*IrCl(CO)₃ → *IrCl(CO)₂ + *CO on Ir(111) (CO precoverage 5.8 nm⁻²) (1.03 nm² of surface per periodic cell) was studied in harmonic transition-state theory on r2SCAN+rVV10//rev-vdW-DF2 (remark: the same calculation in rev-vdW-DF2 missed its lab check on clean surfaces' barriers; the layer rearranges into a higher form than its reference, and a lower one may exist; may be too fast, as any rise to the separated fragments isn't counted), where its lg(k_fwd/s⁻¹) at 200 °C equals 10.1, its lg(k_fwd/s⁻¹) at 300 °C equals 10.5, its lg(k_fwd/s⁻¹) at 400 °C equals 10.8 and its common logarithm of the reaction probability per surface collision from the gas phase at 300 °C, layer blocking not included equals 0.0.

the dissociation of adsorbed BH₃ into adsorbed BH₂ and H on B-precovered Mo(321) (16.2 B atoms per nm²) (1.11 nm² of surface per periodic cell) was studied in harmonic transition-state theory on rev-vdW-DF2 (remark: this method missed its lab check on clean surfaces' barriers; the barrier may be too high, as the path starts above the reactants' lowest state; the surface itself rearranges; the layer rearranges into a higher form than its reference, and a lower one may exist; the search may have missed a lower arrangement of the layer), where its lg(k_fwd/s⁻¹) at 200 °C equals 7.0, its lg(k_fwd/s⁻¹) at 300 °C equals 8.1, its lg(k_fwd/s⁻¹) at 400 °C equals 8.9, its log10 k_b (s⁻¹ per site, unit coverages) at 300 °C equals 6.5 and its log10 of the reaction probability per incident gas molecule at 300 °C equals 0.0.